cubic Cu3Ba4O6Se in No. 229
functional: r2SCAN
average QTAIM atomic volume of Ba: 23.3 Å^3
average QTAIM atomic volume of Cu: 12.0 Å^3
average QTAIM atomic volume of O: 12.5 Å^3
average QTAIM atomic volume of Se: 36.8 Å^3

U2NpN6 in C2/m
functional: r2SCAN
depth of the opposite-spin VBM below the overall VBM: 0.57 eV
fully spin-polarised energy range at the bottom of the conduction band: 0.37 eV

cubic YbBa2SbO6 in No. 225
functional: r2SCAN
C11: 287 GPa
C12: 77.7 GPa
C44: 76.5 GPa

RbUGeO5 in C2/c
functional: r²SCAN+U shifted to the HSE06 gap
direct absorption edge (α = 1 μm⁻¹): 5.08 eV
theoretical absorption edge offset above Eg: 1.22 eV
direct absorption edge (α = 10 μm⁻¹): 5.38 eV
α at 589 nm (direct transitions only): 0.00 per μm
η_max of an ideal 0.5 μm thick solar cell (direct transitions only): 0.0 %

monoclinic CeFr3F7 in No. 8
functional: r²SCAN+U
volume per atom: 25.6 Å³ per atom

cubic La3SbI3 in No. 214
functional: r²SCAN+rVV10
La-site Vzz: 6.51 ×10²¹ V/m²
ηQ(La): 0.26
modulus of the lanthanum nuclear quadrupole coupling e²Qq/h: 32.4 MHz
highest nuclear quadrupole resonance frequency of lanthanum: 6.90 MHz
Sb-site Vzz: 1.15 ×10²¹ V/m²
ηQ(Sb): 0.00

YPt2 in Fd-3m
functional: r2SCAN
mean Bader charge on yttrium atoms: 1.76 e
mean Bader charge on platinum atoms: -0.88 e

KMn(HSO4)(SO4)·2H2O in P1
functional: r²SCAN+U
θCW: -0.68 K

orthorhombic Ag2K4AsP in No. 38
functional: HSE06
theoretical energy band gap: 1.83 eV

triclinic C14H13N3OS in No. 2
functional: r²SCAN+rVV10
O-site Vzz: -15.5 ×10²¹ V/m²
ηQ(O): 0.14
modulus of the oxygen nuclear quadrupole coupling e²Qq/h: 9.59 MHz
highest nuclear quadrupole resonance frequency of oxygen: 2.87 MHz
S-site Vzz: 20.3 ×10²¹ V/m²
ηQ(S): 0.75

orthorhombic IrRh5Fe6 in No. 71
functional: r2SCAN
μ0M: 1.92 T
degree of spin polarisation at the Fermi energy: -82 %

orthorhombic Co5MoZr6 in No. 65
functional: r2SCAN
Zr 4d PDOS per atom integrated over occupied states: 3.1
centroid of the occupied Zr 4d PDOS (EF = 0): -2.19 eV
Mo 4d PDOS per atom integrated over occupied states: 5.6
centroid of the occupied Mo 4d PDOS (EF = 0): -1.56 eV
Co 3d PDOS per atom integrated over occupied states: 7.8
centroid of the occupied Co 3d PDOS (EF = 0): -2.25 eV